Relaxed structures from a DFT study of aniline adsorbed on bare Ru(10-10)

They can include metastable forms and reference structures, such as a clean host or a free molecule. Learned potentials proposed many of the starting structures, and made any amorphous part.

A slab (C6H7NRu64), relaxed in r2SCAN+rVV10 with the first 32 atoms held:
78
Lattice="10.788 0 0 -5.394 8.5036 0 0 0 29" pbc="T T F"
Ru 0 1.063 5
Ru 2.697 1.063 5
Ru 5.394 1.063 5
Ru 8.091 1.063 5
Ru -2.697 5.315 5
Ru 0 5.315 5
Ru 2.697 5.315 5
Ru 5.394 5.315 5
Ru -1.349 3.189 5.779
Ru 1.349 3.189 5.779
Ru 4.045 3.189 5.779
Ru 6.743 3.189 5.779
Ru -4.045 7.441 5.779
Ru -1.349 7.441 5.779
Ru 1.349 7.441 5.779
Ru 4.045 7.441 5.779
Ru 1.349 1.063 7.336
Ru 4.045 1.063 7.336
Ru 6.743 1.063 7.336
Ru 9.44 1.063 7.336
Ru -1.349 5.315 7.336
Ru 1.349 5.315 7.336
Ru 4.045 5.315 7.336
Ru 6.743 5.315 7.336
Ru 0 3.189 8.114
Ru 2.697 3.189 8.114
Ru 5.394 3.189 8.114
Ru 8.091 3.189 8.114
Ru -2.697 7.441 8.114
Ru 0 7.441 8.114
Ru 2.697 7.441 8.114
Ru 5.394 7.441 8.114
Ru 0.006 1.056 9.701
Ru 2.696 1.056 9.703
Ru 5.395 1.075 9.707
Ru 8.088 1.075 9.7
Ru -2.7 5.309 9.707
Ru -0.008 5.318 9.707
Ru 2.704 5.312 9.708
Ru 5.394 5.312 9.71
Ru -1.341 3.184 10.445
Ru 4.041 7.445 10.45
Ru 1.35 3.183 10.468
Ru 4.05 3.184 10.453
Ru 6.739 3.206 10.501
Ru -4.046 7.413 10.489
Ru -1.357 7.443 10.468
Ru 1.35 7.437 10.456
Ru 1.361 1.049 12.014
Ru 6.742 1.041 12.002
Ru 4.052 1.07 12.019
Ru 9.43 1.06 12
Ru -1.297 5.311 11.972
Ru 1.346 5.312 12.014
Ru 4.008 5.314 11.97
Ru 6.726 5.338 12.139
Ru 0.048 3.166 12.669
Ru 2.669 3.177 12.681
Ru 8.148 3.187 12.74
Ru -2.649 7.43 12.732
Ru 0.014 7.459 12.677
Ru 2.661 7.458 12.663
Ru 5.339 7.505 12.728
Ru 5.363 3.165 12.795
C -3.312 5.492 14.328
C 6.067 5.402 14.457
C -2.513 4.283 14.576
H -2.846 6.456 14.644
C 5.395 4.143 14.715
N 5.351 6.622 14.692
C 7.628 3.031 14.847
C 6.178 2.95 14.855
H -1.497 4.445 14.923
H 4.396 6.449 14.988
H 4.401 4.195 15.148
H 5.719 2.084 15.318
H 8.187 2.242 15.335
H 5.823 7.234 15.354

A slab (C6H7NRu64), relaxed in rev-vdW-DF2 with the first 32 atoms held:
78
Lattice="10.8452 0 0 -5.4226 8.5487 0 0 0 29.1537" pbc="T T F"
Ru 0 1.069 5.027
Ru 2.711 1.069 5.027
Ru 5.423 1.069 5.027
Ru 8.134 1.069 5.027
Ru -2.711 5.343 5.027
Ru 0 5.343 5.027
Ru 2.711 5.343 5.027
Ru 5.423 5.343 5.027
Ru -1.356 3.206 5.81
Ru 1.356 3.206 5.81
Ru 4.066 3.206 5.81
Ru 6.779 3.206 5.81
Ru -4.066 7.48 5.81
Ru -1.356 7.48 5.81
Ru 1.356 7.48 5.81
Ru 4.066 7.48 5.81
Ru 1.356 1.069 7.375
Ru 4.066 1.069 7.375
Ru 6.779 1.069 7.375
Ru 9.49 1.069 7.375
Ru -1.356 5.343 7.375
Ru 1.356 5.343 7.375
Ru 4.066 5.343 7.375
Ru 6.779 5.343 7.375
Ru 0 3.206 8.157
Ru 2.711 3.206 8.157
Ru 5.423 3.206 8.157
Ru 8.134 3.206 8.157
Ru -2.711 7.48 8.157
Ru 0 7.48 8.157
Ru 2.711 7.48 8.157
Ru 5.423 7.48 8.157
Ru 0.005 1.062 9.748
Ru 8.131 1.081 9.747
Ru 2.71 1.063 9.75
Ru 5.424 1.08 9.753
Ru -2.714 5.338 9.754
Ru -0.007 5.346 9.753
Ru 2.718 5.34 9.754
Ru 5.424 5.34 9.758
Ru -1.35 3.203 10.498
Ru 1.357 3.201 10.517
Ru 4.073 3.202 10.506
Ru -4.067 7.453 10.543
Ru -1.365 7.483 10.518
Ru 1.358 7.477 10.505
Ru 4.063 7.485 10.502
Ru 6.775 3.225 10.555
Ru -1.306 5.341 12.032
Ru 4.03 5.343 12.031
Ru 6.779 1.045 12.059
Ru 1.368 1.057 12.071
Ru 4.074 1.076 12.077
Ru 9.48 1.067 12.059
Ru 1.353 5.342 12.072
Ru 6.758 5.367 12.209
Ru 0.047 3.184 12.734
Ru 2.683 3.196 12.746
Ru 0.014 7.496 12.742
Ru 2.677 7.496 12.731
Ru 8.19 3.201 12.804
Ru -2.659 7.475 12.796
Ru 5.369 7.55 12.791
Ru 5.39 3.177 12.854
C -3.319 5.518 14.393
C 6.108 5.432 14.498
C -2.523 4.305 14.647
H -2.852 6.485 14.721
C 5.43 4.17 14.771
N 5.396 6.661 14.754
C 6.213 2.975 14.929
C 7.666 3.051 14.92
H -1.5 4.463 14.999
H 4.431 6.49 15.054
H 4.431 4.23 15.214
H 5.749 2.105 15.398
H 8.227 2.254 15.413
H 5.877 7.267 15.429

A slab (C6H7NRu64), relaxed in vdW-DF2 with the first 32 atoms held:
78
Lattice="11.1785 0 0 -5.5893 8.8114 0 0 0 30.0498" pbc="T T F"
Ru 0 1.101 5.181
Ru 2.795 1.101 5.181
Ru 5.589 1.101 5.181
Ru 8.384 1.101 5.181
Ru -2.795 5.507 5.181
Ru 0 5.507 5.181
Ru 2.795 5.507 5.181
Ru 5.589 5.507 5.181
Ru -1.398 3.304 5.988
Ru 1.398 3.304 5.988
Ru 4.191 3.304 5.988
Ru 6.987 3.304 5.988
Ru -4.191 7.71 5.988
Ru -1.398 7.71 5.988
Ru 1.398 7.71 5.988
Ru 4.191 7.71 5.988
Ru 1.398 1.101 7.602
Ru 4.191 1.101 7.602
Ru 6.987 1.101 7.602
Ru 9.782 1.101 7.602
Ru -1.398 5.507 7.602
Ru 1.398 5.507 7.602
Ru 4.191 5.507 7.602
Ru 6.987 5.507 7.602
Ru 0 3.304 8.408
Ru 2.795 3.304 8.408
Ru 5.589 3.304 8.408
Ru 8.384 3.304 8.408
Ru -2.795 7.71 8.408
Ru 0 7.71 8.408
Ru 2.795 7.71 8.408
Ru 5.589 7.71 8.408
Ru -0.003 5.504 10.048
Ru 2.797 5.507 10.046
Ru -0.005 1.102 10.052
Ru 2.796 1.108 10.054
Ru 5.591 1.106 10.05
Ru 8.386 1.109 10.061
Ru -2.802 5.497 10.058
Ru 5.598 5.504 10.059
Ru 4.198 3.302 10.843
Ru -4.194 7.714 10.834
Ru -1.4 7.714 10.831
Ru 1.403 7.706 10.832
Ru 4.196 7.711 10.843
Ru -1.403 3.295 10.855
Ru 1.392 3.3 10.85
Ru 6.984 3.293 10.872
Ru 6.972 1.077 12.437
Ru -1.382 5.509 12.438
Ru 4.148 5.518 12.416
Ru 7.021 5.527 12.407
Ru 1.383 1.078 12.463
Ru 4.208 1.112 12.452
Ru 9.793 1.091 12.465
Ru 1.396 5.509 12.454
Ru 0.032 3.295 13.141
Ru 2.751 3.285 13.13
Ru -2.752 7.735 13.126
Ru 0 7.712 13.133
Ru 2.776 7.734 13.142
Ru 8.405 3.302 13.233
Ru 5.561 3.37 13.224
Ru 5.587 7.649 13.218
C 6.095 2.944 15.436
C 5.496 4.247 15.413
C 7.537 2.829 15.481
C 6.335 5.416 15.545
N 5.72 6.723 15.451
C 8.333 3.999 15.575
H 4.441 4.35 15.637
C 7.707 5.292 15.648
H 7.972 1.86 15.682
H 5.497 2.081 15.699
H -1.801 3.918 15.845
H -2.847 6.173 15.753
H 4.756 6.718 15.777
H 6.241 7.428 15.968
